Computed values

r²SCAN+rVV10 predicts that MoCl5 adsorbed on a full inhibitor layer of (dimethylamino)trimethylsilane (bound by SiMe3(NMe2) → SiC5H14N* + ½ H2; 1.8 per nm²) on Pt(111) (clean surface) (simulation cell cross-section 1.67 nm²) (remark: not checked against measurements; the inhibitors move aside, over an unknown barrier) has a molecular adsorption energy (negative if bound) of -2.14 eV.

PBE0-D3(BJ)/SMD//B3LYP-D4 predicts that the aqueous cleavage of the Si-N bond of Si(NH2)3-NHSiH3 (a cluster model of silicon nitride) by water (helped by ethylenediamine) (3 further explicit waters, etchant at 1 mol/L, associative path) (remark: this method missed its lab check; probably overstates the barrier, as another protonated group would leave first; ωB97M-V's Si-N barriers are far below those from measured etch rates) has a free energy of activation ΔG_act (25 °C, max. rise from reactants or any prior minimum) of 64.7 kJ mol⁻¹ and a log₁₀(k_TST/s⁻¹) per bond (25 °C, [etchant] = 1 M) of 1.5.

ωB97M-V//ωB97X-D3(BJ) gives the electron-attachment-induced cleavage of vapor-phase SiH3O into neutral SiH3 and the atomic oxygen anion (parent molecule: siloxy radical) (remark: not checked against measurements) a thermochemical threshold at 0 K of 3.19 eV.

PBEsol predicts that P42/nmc-phase ZrO2 whose cation sites are 3.12% Ca and whose O sites are 1.56% vacant, the vacancies compensating the dopant (film constrained in plane to the (111) net of the polar phase, biaxially strained by -1%, own lowest-energy orientation, alloy modeled by one Zr31CaO63 SQS) (remark: the same calculation in r2SCAN+rVV10 missed its lab check) has a mean static relative permittivity at constant strain of 50.5, a static permittivity normal to the film at fixed strain, with its fourfold axis at about 55° to the film's normal of 61.3, a minimum principal value of the static relative permittivity tensor at fixed strain of 21.2, an intermediate principal value of the clamped static dielectric tensor of 50.1 and an ε_max^S (static, largest principal value) of 80.2.